DFT results

## CdO<sub>6</sub>Sn<sub>5</sub>, 2D form, strained +0.8% along both in-plane axes
r²SCAN results
remark: doubtful
electron affinity (EA): 3.2 eV

## Nb2CoCuAl4 (R-3m)
r²SCAN results
volumetric mass density: 5.958 g/cm^3
mean distance to the closest neighbouring atom: 2.509 angstrom
unit-cell parameter a: 4.405 angstrom
lattice parameter c: 20.71 angstrom
⟨d<sub>NN</sub>⟩ (Nb site, 14-fold coordination): 2.864 angstrom

## monoclinic C<sub>8</sub>H<sub>4</sub>As<sub>2</sub> (P2<sub>1</sub>/c, No. 14)
TASK results
calculated minimum vertical band gap: 2.207 eV

## orthorhombic tridymite (SiO2) (C2221)
GLLB-SC results
average electron effective mass: 0.60 m₀
experimental value: SiO2 (amorphous): electron mass = 0.5 m_e (film, tunnelling effective mass, thermally grown thin oxide, Fowler-Nordheim tunnelling)

## orthorhombic FeSi<sub>2</sub>, (010)-plane biaxial strain: -3%
r²SCAN results
calculated band-gap energy: 1.1 eV
experimental value: unstrained FeSi2 (β, Cmce): band gap = 0.86 eV (77 K, indirect, optical measurements)

## monoclinic AlGaInSb<sub>3</sub> (Pm, No. 6)
r²SCAN results
remark: doubtful: it includes the strain energy of another functional's geometry
energy relative to the I4mm ordering: -1.246 meV/atom

## orthorhombic AuCs<sub>3</sub>Ge<sub>4</sub> (Pmmn, No. 59), -1.5% uniaxial deformation along [010]
GGA-PBEsol results
average electron effective mass: 0.90 m₀

## orthorhombic C<sub>2</sub>TcU (Pnma, No. 62), sheared by +1.5% between the [001] and [100] axes
HSE results
electronic density of states near the Fermi level (within about 0.4 eV): 0.657 states/eV per atom
energy relative to the unstrained structure: 0.735 meV/atom
tangential stress: 1.171 GPa